Calculations on CuGeAsTe (Pca21) with r2SCAN+rVV10 yield a density ρ of 5.87 g/cm³, an energy above the convex hull of competing phases of 26 meV per atom and a cohesion energy of 3.50 eV per atom.